Formula & System & Functional & Remark & Result \\
\hline
aqueous cleavage of the Si-N bond of Si(SiH3)(NH2)2-NHSiH3 (a cluster model of silicon-rich nitride) by F⁻ & associative pathway, 3 additional explicit waters, etchant concentration 1 mol/L & DLPNO-CCSD(T)/CBS//B3LYP-D4 plus ωB97M-V/SMD solvation & this method missed its lab check; the change with temperature is unreliable; the vibrations don't confirm a saddle; ωB97M-V's Si-N barriers are far below those from measured etch rates & log10 of the Eyring rate per bond in s⁻¹ (80 °C, 1 mol/L of etchant) -1.3 \\
aqueous cleavage of the Hf-O bond of Hf(OH)3-OAl(OH)2(H2O) (a cluster model of doped or mixed HfO2) by HF2⁻ & 3 added explicit waters, c(etchant) = 1 mol/L, via initial addition of the new group to the metal & PBE0-D3(BJ)/SMD//B3LYP-D4 & this method missed its lab check; the change with temperature is unreliable; the metal has fewer neighbors than in many solids, so may react far more easily than its film; the metal may hold too few waters; ωB97M-V's barriers on metals are below measured ones; forms with a further bridge, which can be much lower, were left out & log10 of the Eyring rate per bond in s⁻¹ (80 °C, 1 mol/L of etchant) 5.4 \\
neutral Si–N hydrolysis of Si(NH$_2$)$_2$(OH)-N(SiH$_3$)$_2$ (Si3N4 cluster model) in water & associative reaction in pure water with 3 more waters included explicitly & ωB97M-V/C-PCM//B3LYP-D4 & this method missed its lab check; the change with temperature is unreliable; probably overstates the barrier, as another protonated group would leave first; ωB97M-V's Si-N barriers are far below those from measured etch rates & log10 of the Eyring rate per bond in s⁻¹ (80 °C, in pure water) 1.6; log10 of the Eyring rate per bond in s⁻¹ (160 °C, in pure water) 2.0 \\
aqueous cleavage of the B-O bond of [B(OH)F2-OSiH3]⁻ (a cluster model of borosilicate glass) by water & 3 further explicit waters, in pure water, dissociative path & PBE0-D3(BJ)/SMD//B3LYP-D4 & this method missed its lab check; the change with temperature is unreliable; rough, as its top isn't a saddle & log10 of the Eyring rate per bond in s⁻¹ (80 °C, in pure water) -2.8; log10 of the Eyring rate per bond in s⁻¹ (160 °C, in pure water) -1.3 \\